formula	space group	case	functional	remark	result
MnPd3Ga2	P4/mmm	(110) surface plane, 8.9 Å thick	DFT-HSE06	-	net magnetic moment 0.77 μB per atom
ordered Hf0.5Zr1.5NiGeSi	Cm	-	BEEF-vdW	doubtful: it includes the strain energy of another functional's geometry	energy of mixing from Hf2NiGeSi and Zr2NiGeSi in the C2/m structure 4.750 meV/atom
Fe5Ni7	C2/m	-	DFT-PBEsol	-	net magnetic moment 1.44 μB per atom
Au3Sn2Sb2	C2/m	(110) surface plane, 12.1 Å thick	DFT-r2SCAN	-	surface energy 0.57 J/m²
PdSiS2Se	C2/m	Bi-for-Se substitution (Bi_Se), 1 in every 6 substituted	DFT-HSE06	-	calculated gap between filled and empty levels 0.924 eV; net spin moment of the cell 1 μB; largest spin moment on one atom 0.175 μB
Ti4CoAg	P4/mmm	neutral Ag-on-Co antisite defect (Ag_Co), simulation box of 24 atoms	DFT-PBEsol	-	density of states within about 0.4 eV of the Fermi level 0.726 states/eV per atom; spin polarisation near the Fermi level 1.19 %; largest spin moment on one atom 0.529 μB
anticotunnite lithium oxide	-	(010) surface plane, 4.6 Å thick	HSE12s	-	electron affinity 1.07 eV
AlSiO3	P-31m	-	DFT-PBEsol	-	bulk modulus 158 GPa
AuSnAs	C2	-	DFT-PBEsol	-	lowest optical phonon at the zone centre (negative if imaginary) 40.05 cm⁻¹
NbPo2H	R3m	-	PET-MAD-S 1.6+D3(BJ) (machine-learned potential)	-	lowest optical phonon at the zone centre (negative if imaginary) 70.18 cm⁻¹
nickel selenide	-	film with its surfaces parallel to the (0001) planes, ~8 Å thick	DFT-PBEsol	-	density of states within about 0.2 eV of the Fermi level 0.805 states/eV per atom
NiBiSe	P213	neutral Bi-on-Ni antisite, 24-atom cell, from the pure elements	DFT-HSE06	doubtful: it includes the strain energy of another functional's geometry	formation energy 2.14 eV
Ca4Pt2Pd	R-3m	-	vdW-DF-C09	-	volume 22.8 Å³ per atom
NbAlC	P4/nmm	(110) surface plane, 11.1 Å thick	PET-OMAD-S (machine-learned potential)	-	surface energy 1.35 J/m²
GaAl2BAs4	R3m	neutral As-on-Al antisite (site 2 of 2), 32-atom cell	DFT-PBEsol	doubtful	net spin moment of the cell 0.206 μB; largest spin moment on one atom 0.031 μB
Cu7Al3	C2/m	-	SevenNet-l3i5 (machine-learned potential)	-	volume 12.6 Å³ per atom